K2TaNbO6 (I4mm, #107) was studied in r2SCAN, where its mixing enthalpy with respect to P4mm KNbO3 and P4mm KTaO3 equals 2.522 meV per atom.